{"formula": "In2Pb", "sg": "Fm-3m", "xc": "r²SCAN+D3(BJ)", "remark": "doubtful: it includes the strain energy of another functional's geometry", "formation energy [eV atom⁻¹]": 0.1}
{"formula": "trigonal Cd2NiO3", "sg": "#164", "xc": "PBEsol", "formation energy [eV atom⁻¹]": -0.9}
{"formula": "orthorhombic ScTi2As", "sg": "#63", "xc": "PBEsol", "formation energy [eV atom⁻¹]": -0.7}
{"formula": "monoclinic Hf3SnO2", "sg": "#12", "xc": "SevenNet-0 (machine-learned potential)", "formation energy [eV atom⁻¹]": -1.6}
{"formula": "GaAlAs2", "sg": "Pmc21", "xc": "vdW-DF3-opt2", "formation energy [eV atom⁻¹]": -0.4}
{"formula": "monoclinic MgCd2Sc6Al3", "sg": "#12", "xc": "HSE06", "formation energy [eV atom⁻¹]": -0.4}
{"formula": "trigonal Au2In2Bi", "sg": "#156", "xc": "r2SCAN", "formation energy [eV atom⁻¹]": 0.0}
{"formula": "Sn3S5Se", "sg": "R3", "xc": "r²SCAN+rVV10", "formation energy [eV atom⁻¹]": -0.6}